PET-OMAD-S (machine-learned potential) run on K2TaSbO6 (No. 225) finished: shear modulus (Hill average) = 114.8 GPa, Young's modulus (Hill average) = 282.3 GPa, elastic constant C11 = 379.6 GPa, elastic constant C12 = 70.54 GPa, elastic constant C44 = 94.00 GPa, Poisson's ratio (Hill average) = 0.229
r²SCANh run on ordered CdS0.25Se0.75 (No. 156) finished: computed band gap = 1.7 eV
HSE06@PBE run on BiInSb4Te9, 2D sheet, strained -0.8% along both in-plane axes (remark: doubtful) finished: electron affinity = 4.4 eV
rVV10 run on W3MoSe7Te (Cm) finished: formation energy = -0.4 eV per atom
DFT-PBEsol run on Ta2WMo2 (No. 107), (001) in-plane biaxial strain of -0.75% finished: density of states within about 0.2 eV of the Fermi level = 0.496 states/eV per atom, energy relative to the unstrained cell = 3.206 meV/atom, mean in-plane stress, positive in tension = -3.744 GPa
DFT-PBE run on BeZnO2 (No. 156), (0001) in-plane biaxial strain of -1.5% finished: lattice constant a = 2.927 Å, lattice constant c = 5.051 Å, density = 4.715 g/cm³, mean distance to the nearest neighbour = 1.725 Å, shortest distance from Be to its first shell of neighbours = 1.594 Å, longest distance from Be to its first shell of neighbours = 1.773 Å
SevenNet-l3i5 (machine-learned potential) run on ordered Cd0.25Zn0.75O (No. 8) finished: lowest optical phonon at the zone centre (negative if imaginary) = 64.31 cm⁻¹
DFT-HSE06 run on NaYAsBr (No. 160), +2% equibiaxial strain in (0001), other strain components zero finished: computed band gap = 2.9 eV